| formula | space group | theory | DOS within ~0.2 eV of E$_{F}$ [states/eV per atom] |
|---|---|---|---|
| RhGa2Al6 | P-62m | HSE12s | 0.211 |